formula; space group; system; theory; remark; result
alpha-quartz SiO2; P3221, No. 154; As_Si-B_Si complex, charge +1, spin 1/2, about C1 symmetry, nucleus: O with 1 B at 1.49 Å and 1 Si at 1.70 Å, with the most spin; hybrid DFT (HSE06); HSE06, which gave the structure, may spread the hole too far; "principal component of A(¹⁷O) with the smallest absolute value 43.4 MHz; intermediate-magnitude principal value of the ¹⁷O hyperfine tensor 43.5 MHz; ¹⁷O principal hyperfine coupling constant (largest in magnitude) -230 MHz; core contribution to the ¹⁷O Fermi contact term 76.4 MHz"
Si(100)-(2×1), with one H on each dimer atom; -; "etch step H2O2(g) → H2O (near the surface, with no covalent bond to it) + O (on its neighbour Si and the site's own Si), with the surface's Si-Si (the named bond) parted (the first reaction of H2O2 near the Si-Si back bond of (*Si)2SiF2; once the site has reacted with 1 HF), 1.18 nm² cell"; transition-state theory on RPBE//r²SCAN+rVV10; "r2SCAN+rVV10 missed its lab check on barriers; another bond may react more easily"; "log10 of the rate in s⁻¹ at which a free site reacts over the barrier with the gas at 1 Torr, 25 °C -9.0; log10 of the rate in s⁻¹ at which a free site reacts over the barrier with the gas at 1 Torr, 250 °C -4.3; log10 of the rate in s⁻¹ at which a free site reacts over the barrier with the gas at 1 Torr, 600 °C -1.6"
(-111)-oriented monoclinic HfO2 after surface hydroxylation (2.3 × 10¹⁴ terminal and 2.3 × 10¹⁴ bridging OH groups/cm²); -; "surface O atom (bonded to 3 Hf, and to Si of the adsorbate; 0.9 Å below the adsorbate-free surface's top heavy atom) beside reacted Si2Cl6 (split into Cl5Si2 (on Hf and O) and Cl (on Hf)), coverage 0.76 per nm²"; PBEsol ΔSCF on r²SCAN+rVV10 geometries; "its lab check passed, but had no case like this; other products may be lower"; "O 1s XPS binding energy referred to the vacuum level of the surface before adsorption and calibrated to a single measured peak 536.06 eV; oxygen 1s core-electron binding energy shift (ΔCEBE) from the same level in the substrate 0.71 eV"
dissociative ionization of gaseous NbO2(OH) into NbO(OH) + O⁺ + 2 e⁻ by electron impact; -; -; ωB97M-V//ωB97X-D3(BJ); not checked against measurements; thermochemical threshold at 0 K 20.47 eV
amorphous InGaZnO4 generated with a cooling rate of 3 K/ps; -; "O atom (bonded to 2 In and 2 Zn; 3.61 Å from the defect) at interstitial H (charge +1; as a hydroxyl; nearest metals Ga at 2.4 Å, In at 2.6 Å, Zn at 2.7 Å, Zn at 2.7 Å and Ga at 2.9 Å)"; LAK on r²SCAN geometries; "such values missed their lab check; a learned potential made the glass"; C_Q (e²qQ/h) of ¹⁷O -2.65 MHz
[ReOF5(H2O)] dissolved in water; -; pentagonal bipyramidal, singlet; B3LYP-D4/C-PCM with 12 explicit outer waters; a species often fell apart among outer waters; "mean bond length ⟨Re–F⟩ 1.914 Å; mean Re=O distance 1.678 Å; mean Re–O(water) bond distance 2.072 Å; count of donated hydrogen bonds to outer-sphere water 2; number of solute–outer water hydrogen bonds with the solute as acceptor 1"
the aqueous reaction SiF3(N(SiH3)2) + H2O → SiF3(OH) + SiH3(NHSiH3); -; undissociated molecules at 1 mol/L in pure water, no explicit solvent; ωB97M-V/C-PCM//B3LYP-D4; checked against only a few measurements; change in Gibbs energy on reaction at 25 °C -42.2 kJ mol⁻¹
amorphous Al2O3 with 7.2 OH per nm²; -; inhibitor layer of aniline (bound by aniline + OH* → C6H6N* + H2O), 1.11 nm² cell; rev-vdW-DF2//r²SCAN+rVV10; "r2SCAN+rVV10 missed its lab check on layers' densities and losses; one patch of a glass that a learned potential made; the full layer is unfavourable at 200 °C and 100 Pa; the slab has a lower form"; saturated surface coverage, with filling stopped when sites run out or the energy gain per further molecule is more than 0.6 eV below that of the first 4.5 molecules per nm²